Formula  Symmetry  Case  Theory  Remark  γ_surf [J/m²]  lab value
(001) Ge2NiRu surface  P2_1, no. 4  9.5 Å film  MACE-MPA-0 (machine-learned potential)  -  1.5  -
(010) MoTa2W3 surface  Cmm2, no. 35  9.1 Å film  optB88-vdW  doubtful: it includes the strain energy of another functional's geometry  3.0  -
(0001) AuMg3 surface  P6_3/mmc, no. 194  4.3 Å film  PBE  -  0.8  -
Ta2AsP  Imm2  (010) surface, 3.4 Å film  PBE  -  1.8  -
(100) C6Ti5W surface  C2/m, no. 12  19.2 Å film  PBE  doubtful: it includes the strain energy of another functional's geometry  1.7  -
NaAgO  I4/mmm  (110) surface, 19.9 Å film  PBE+D3  doubtful: it includes the strain energy of another functional's geometry  0.6  -
(11-20) CNTi2 surface  R-3m, no. 166  4.5 Å film  r2SCAN  doubtful: it includes the strain energy of another functional's geometry  3.6  -
(110) beta-AlLi surface  -  11.2 Å film  PET-MAD-S 1.6 (machine-learned potential)  -  0.8  -
(010) As2Ga3Sb surface  Imm2, no. 44  18.5 Å film  PET-OMAD-S (machine-learned potential)  -  0.7  -
(111) CaF2 surface  Fm-3m, no. 225  9.2 Å film  PBEsol  doubtful: it includes the strain energy of another functional's geometry  0.4  surface energy 0.45 J/m² ((111) face, 298 K)
(100) B2CCeNi2 surface  I4/mmm, no. 139  3.6 Å film  PBEsol  -  2.2  -
(11-20) N2TaW surface  P3m1, no. 156  7.6 Å film  PBEsol  -  1.5  -
(010) HfPtSi2 surface  Pmc2_1, no. 26  20.4 Å film  PBE  -  2.4  -
(0001) Hg3Li surface  P6_3/mmc, no. 194  12.0 Å film  PBE  doubtful  0.3  -
(11-20) Al3As2Sb surface  P3m1, no. 156  10.3 Å film  SCAN  doubtful: it includes the strain energy of another functional's geometry  0.7  -
(11-20) Pb4S3Se surface  R-3m, no. 166  10.5 Å film  PBE  doubtful: it includes the strain energy of another functional's geometry  0.4  -
(010) CSiZr2 surface  Pmc2_1, no. 26  15.1 Å film  PBEsol  -  2.2  -
Mo4GaS8  F-43m  (001) surface, 4.8 Å film  SevenNet-0 (machine-learned potential)  -  0.3  -
SrZn2Sb2  P-3m1  (11-20) surface, 4.6 Å film  PET-OMat-S (machine-learned potential)  -  0.3  -
(001) face-centered cubic Pd surface  -  7.7 Å film  PBEsol  -  1.9  Pd (fcc, Fm-3m): mean surface energy 2.1 J/m²
orthorhombic PtSi  Pnma  (100) surface, 11.2 Å film  MACE-MPA-0 (machine-learned potential)  -  1.5  -
(001) FeB-type HfSi surface  -  10.4 Å film  PET-OMAD-S (machine-learned potential)  -  2.3  -
(100) rutile MoO2 surface  -  7.0 Å film  PBE  -  1.2  -
(110) Cu2F5Na3 surface  I4/mmm, no. 139  4.8 Å film  PBEsol  -  0.1  -